Calculated properties

Compound & Symmetry & Case & observed & Functional & Remark & Result \\
\hline
Mo1 Si6 W2 & C222 & (001) slab, 19.9 Å film & - & PET-OMat-S (machine-learned potential) & - & γ_surf 1.63 J/m^2 \\
YGaO3 & R3c & - & - & PBE & - & conduction-band effective mass 0.44 m₀ \\
N2 Nb1 Ta1 & P-6 & - & - & RPBE & - & density of electronic states g(E) within roughly 0.4 eV on either side of the Fermi level 0.137 states/eV per atom \\
Cd2 Se1 Te1 & P3m1 & Cl-on-Se substitution, 1 in 9 & - & r²SCAN & - & unit-cell edge length a 4.522 Å; lattice parameter c 7.332 Å; average bond length at the dopant site (4 nearest neighbors) 2.893 Å; ΔV/V (per-atom volumes) 1.368 % \\
N1 P1 Pb1 Zn1 & P3m1 & (11-20) slab, 7.5 Å film & - & rVV10 & - & density of electronic states g(E) within roughly 0.2 eV on either side of the Fermi level 0.172 states/eV per atom \\
Si5 Sn3 & P3m1 & B-on-Si substitution (site 3 of 5), 1 in 20 & - & r²SCAN & - & density of electronic states g(E) within roughly 0.4 eV on either side of the Fermi level 0.077 states/eV per atom \\
Al2 S3 & R-3c & - & Al2 S3 (wurtzite): band gap 4.1 eV (298 K) & PBEsol & - & theoretical maximum bandgap in the neighbourhood of the Fermi energy 2.363 eV; theoretical HOMO-LUMO energy gap ΔE_HL 2.363 eV \\
B2 In1 N4 Y1 & Cm & (010) slab, 7.2 Å film & - & r²SCAN & - & γ_surf 0.13 J/m^2 \\
C4 Si2 V1 W1 & P3m1 & neutral vacancy on the C sublattice (next to 3 Si and 1 V), 32-atom cell, from the pure elements & - & r²SCAN & doubtful: it includes the strain energy of another functional's geometry & E_f 2.50 eV \\
NiAgCu2 & P21/m & - & - & PBE & - & density of electronic states g(E) within roughly 0.2 eV on either side of the Fermi level 0.526 states/eV per atom \\
Al3 As3 Ga2 Sb2 & Cm & Si-on-Al substitution (site 2 of 3), 1 in 9 & - & PBEsol & - & unit-cell edge length a 7.224 Å; unit cell dimension b 4.167 Å; lattice parameter c 16.95 Å; average bond length at the dopant site (4 nearest neighbors) 2.461 Å; ΔV/V (per-atom volumes) 0.035 % \\
Ca2 Cl2 Cu1 O2 & I4/mmm & (100) slab, 7.7 Å film & - & PBEsol & - & γ_surf 0.77 J/m^2 \\
As2 Ba2 Pb1 & Cmc2_1 & - & - & PBEsol & without LO-TO splitting & highest-frequency Γ mode without LO–TO splitting 167 cm⁻¹ \\
S2 W1 & Pmn2_1 & - & S2 W1 (P63/mmc): formation enthalpy -0.896 eV/atom (298 K) & PBE+D3(BJ) & - & formation energy per atom -0.76 eV per atom \\
B4 Co1 Ir10 Mg4 Ni1 & P4/m & - & - & PBEsol & - & magnetic moment per atom 0.13 μ_B/atom \\
Cu2 In1 O4 Sc1 & P-3m1 & neutral antisite In on the Cu sublattice, 32-atom cell & - & PBEsol & - & average displacement of first-nearest-neighbor atoms away from the defect site 0.153 Å; maximum displacement of a host atom from its unrelaxed position 0.213 Å \\